Calculated properties

At the r²SCAN level, the (331) face of cubic caesium sulphide in Fm-3m, #225 shows a surface formation energy of 0.20 J m-2. According to r²SCAN, the (11-21) face of hexagonal TbPtIn in P-62m, #189 has a surface formation energy of 1.17 J m-2. At the r²SCAN level, the (10-14) face of β-BBO (barium borate) shows a surface formation energy of 0.45 J m-2. According to r²SCAN, the (110) surface of NaCaSb in P4/nmm (remark: may be polar) has a surface formation energy of 0.69 J m-2. According to r2SCAN+rVV10, the (01-12) surface of LiYZn2S4 in P-3m1 has a surface formation energy of 0.57 J m-2. According to r²SCAN, the (111) face of orthorhombic Fe14CoGe in Cmmm, #65 has a surface formation energy of 2.38 J m-2. At the r2SCAN+U level, the (11-20) surface of Be4VO5 in P3m1 shows a surface formation energy of 1.16 J m-2. According to r²SCAN, the (10-10) face of hexagonal lithium chloride in P63mc, #186 has a surface formation energy of 0.25 J m-2. At the r2SCAN+D4 level, the (001) face of triclinic VWS8 in P1, #1 shows a surface formation energy of 0.09 J m-2. At the r²SCAN level, the (001) surface of Ti4O5 in I4/m shows a surface formation energy of 1.10 J m-2. According to r²SCAN, the (20-23) face of hexagonal Li3WO4(OH) in P63mc, #186 has a surface formation energy of 0.42 J m-2. According to r²SCAN, the (112) face of tetragonal Rb3K(BF4)4 in P-4m2, #115 has a surface formation energy of 0.18 J m-2.